Computed values

[r2SCAN] Ca4UN4 (C2/m): sizes of spin moments (with spin-orbit coupling, U) = 0.83 μB
[r2SCAN] ScCuZn2 (F-43m): electrons per atom (filled shells, Sc 3d) = 2.5, band centre from the Fermi level (filled shells, Sc 3d) = -1.88 eV, electrons per atom (filled shells, Cu 3d) = 9.7, band centre from the Fermi level (filled shells, Cu 3d) = -3.17 eV, electrons per atom (filled shells, Zn 3d) = 9.9, band centre from the Fermi level (filled shells, Zn 3d) = -7.42 eV
[r²SCAN+rVV10] Rb2CuCrSe4 (Fddd): formation energy = -0.86 eV/atom
[r²SCAN+rVV10] Na3Pb2NpSe6 (C2/m): formation energy = -1.15 eV/atom
[r²SCAN+rVV10] Tl2Au2ThTe4 (C2/m): electron effective mass = 0.51 m_e
[r²SCAN+rVV10] LaPTe (Pnma): electron effective mass = 0.88 m_e
[r2SCAN] Cr4GaGeC2 (P-6m2): volume = 11.9 Å³/atom
[r2SCAN] Sr3Cu4Ga4 (Immm): reflectance (450 nm) = 57 %, reflectance (550 nm) = 65 %, reflectance (633 nm) = 65 %, reflectance (650 nm) = 65 %
[r²SCAN+rVV10] Cs2BeVS4 (Fddd): volume = 28.5 Å³/atom
[r2SCAN] NdCoGe3 (I4mm): nearest neighbours (Co–Ge) = 2.27 Å, nearest neighbours (Nd–Ge) = 3.10 Å
[r²SCAN+SOC] MgTiCo4 (F-43m): orbital moments (spins along a, Ti) = -0.024 μB, orbital moments (spins along a, Co) = 0.074 μB
[r²SCAN+rVV10] InBr2 (Pnna): electron effective mass = 0.71 m_e
[r2SCAN] Fr2GdF6 (P-62m): reflectance (450 nm) = 4 %, reflectance (550 nm) = 3 %, reflectance (633 nm) = 2 %, reflectance (650 nm) = 2 %
[r2SCAN] LaCoGa3 (I4mm): bulk modulus = 85 GPa
[r²SCAN+rVV10] Er6IrI10 (P-1): mean Bader charge (Er) = 1.69 e, mean Bader charge (Ir) = -3.12 e, mean Bader charge (I) = -0.70 e
[r2SCAN] Tb2Ru3Ge5 (Ibam): mean Bader basin volume (Tb) = 16.6 Å³, mean Bader basin volume (Ru) = 19.0 Å³, mean Bader basin volume (Ge) = 17.1 Å³
[r2SCAN] VCoNi2 (I-4m2): plasma frequency = 3.95 eV, rms Fermi velocity = 3.08 ×10⁵ m/s, resistivity times mean free path = 11.0 ×10⁻¹⁶ Ω m², lowest plasma frequency = 3.81 eV, highest plasma frequency = 4.01 eV, resistivity times mean free path along best axis = 10.7 ×10⁻¹⁶ Ω m²
[r2SCAN] TiNiPtAl (F-43m): density = 9.81 g/cm³
[r2SCAN] Mg6Pt2In (Immm): permittivity at 633 nm (ε1) = -20, permittivity at 633 nm (ε2) = 16
[r2SCAN] BaMgPdGe2 (I-4m2): mean Bader charge (Ba) = 1.22 e, mean Bader charge (Mg) = 1.54 e, mean Bader charge (Pd) = -0.74 e, mean Bader charge (Ge) = -1.01 e
[r2SCAN] Sc8As3SeS4 (R-3m): absorption of a small sphere in water (400 to 700 nm) = 16 μm²/μm³, absorption of a small sphere in water (700 to 1350 nm) = 21 μm²/μm³
[r²SCAN+rVV10] C10H6CuN6O8 (P-1): electron density of states mass = 18 m_e, effective density of conduction states at 300 K = 1.9e+21 per cm³, distance to the next conduction band of its spin = 0.10 eV, hole density of states mass = 18 m_e, effective density of valence states at 300 K = 2e+21 per cm³, distance to the next valence band of its spin = 0.40 eV
[r2SCAN] Ca2Rh5B2Sb (P4/mbm): states at the Fermi level = 0.45 per eV per atom
[r2SCAN] Pd5Cu6Au (Cmmm): electrons per atom (filled shells, Pd 4d) = 9.5, band centre from the Fermi level (filled shells, Pd 4d) = -2.52 eV, electrons per atom (filled shells, Cu 3d) = 9.8, band centre from the Fermi level (filled shells, Cu 3d) = -2.06 eV, electrons per atom (filled shells, Au 5d) = 9.7, band centre from the Fermi level (filled shells, Au 5d) = -4.66 eV